DFT results

MgSiF₆ [P312]; DD-r2SCANH; E_g^dir − E_g (DD-r2SCANH): 0.18 eV